Calculated properties

Task: estimate the DFT (PBEsol) result for a sheet of PtSeTe.
Answer: calculated band gap 1.0 eV

Task: estimate the RPBE result for the (100) surface of YSc2InN4 (space group I4/mmm) (7.0 Å film).
Answer: calculated band gap 1.1 eV

Q: What does DFT (PBE) give for SnGeO4 (space group P21/c)?
A: The calculated band gap is 0.8 eV.

Q: What does HSE06@PBE give for the (010) surface of GaAl3PAs3 (space group Cm) (4.0 Å film)?
A: The calculated band gap is 2.6 eV.

Q: What does revPBE give for the (11-20) surface of InScNBi (space group P3m1) (5.3 Å film)?
A: The calculated band gap is 0.0 eV.

Q: What does r2SCAN+rVV10 give for KLiAg$_6$Se$_4$ (space group No. 8) (remark: doubtful: so small a gap may close between the k-points)?
A: The calculated band gap is 0.1 eV.

Q: What does rev-vdW-DF2 give for silicon(IV) oxide (SiO$_2$) (space group No. 20)?
A: The calculated band gap is 5.4 eV.
In the lab, SiO2 (phase not stated) shows a band gap of 9.0 eV (300 K).

Q: What does r2SCAN+D3(BJ) give for Hf$_2$ZrS$_4$Se$_2$ (space group No. 12)?
A: The calculated band gap is 1.1 eV.

Task: estimate the DFT-LDA result for the (110) Fe$_2$CoNi surface (space group No. 123) (6.1 Å thick film).
Answer: calculated band gap 0.0 eV

Q: What does hybrid DFT (HSE06) give for LaLu5Sc2O12 (space group Cm)?
A: The calculated band gap is 5.4 eV.

Task: estimate the PBE0@PBE result for a (110) slab of silicon ditelluride (SiTe$_2$) (space group No. 122) (20.0 Å thick film).
Answer: calculated band gap 2.2 eV

Task: estimate the DFT (PBE) result for the (11-20) surface of GaAlBAs3 (space group P3m1) (5.8 Å film).
Answer: calculated band gap 0.4 eV

Task: estimate the DFT (PBEsol) result for the (010) ReCoP surface (space group No. 62) (5.6 Å thick film).
Answer: calculated band gap 0.0 eV

Task: estimate the DFT (PBEsol) result for Si$_3$GeSn$_2$ (space group No. 44) (remark: doubtful: the gap is so narrow that the bands may be crossed or inverted).
Answer: calculated band gap 0.1 eV

Q: What does HSE06@PBE give for Si$_5$GeN$_8$ (space group No. 82)?
A: The calculated band gap is 5.2 eV.

Q: What does DFT (PBE) give for Li$_2$MgC$_2$O$_6$ (space group No. 2)?
A: The calculated band gap is 4.5 eV.